normal spinel Zn2SnO4: theory against experiment

Lattice constant a: calculated: PBE 8.756 Å | experiment: 8.65 Å (H1_1 (spinel type), diffraction); 8.61 Å (spinel); 8.665 Å (spinel)